DFT results

Crystal & Space group & Case & Method & E$_{strain}$ [meV per atom] & Direction-averaged in-plane stress σ$_{ip}$ (positive for tension) [GPa] \\
\hline
Sc$_{2}$CF$_{2}$ & R$\bar{3}$m & +2.25% equibiaxial strain in (0001), other strain components zero & r2SCAN+D3(BJ) & 12.84 & 6.750 \\
MgScCu$_{2}$ & Fm$\bar{3}$m & +1% (111) biaxial strain & SevenNet-l3i5 (machine-learned potential) & 1.392 & 1.384 \\